## aqueous conversion of [In(C3H4N2)(OH)(H2O)4]²⁺ (octahedral, singlet, ligand bound by 1 ring N, protonated at ring N) to [In(C3H4N2)(OH)(H2O)5]²⁺ (pentagonal bipyramidal, singlet, ligand bound by 1 ring N, protonated at ring N), balanced by liquid water; ligand, in any protonation state: pyrazole
ωB97M-V/SMD//B3LYP-D4 with 12 explicit outer waters and a learned potential's vibrations results
remark: not checked against measurements; unsure by about 10 kJ/mol; a structure keeps a stray imaginary mode
ΔG°(25 °C): 22.0 kJ mol⁻¹

## aqueous conversion of [Ga(C2H7NO)(H2O)4]³⁺ (octahedral, singlet, ligand bound by 1 alcohol OH and 1 amine N, protonated at coordinated alcohol O) to [Ga(C2H8NO)(OH)(H2O)4]³⁺ (octahedral, singlet, ligand bound by 1 alcohol OH, protonated at amine N and coordinated alcohol O), balanced by liquid water; ligand, in any protonation state: ethanolamine
ωB97M-V/SMD//B3LYP-D4 with 12 explicit outer waters and a learned potential's vibrations results
remark: not checked against measurements; unsure by about 10 kJ/mol
ΔG°(25 °C): 24.0 kJ mol⁻¹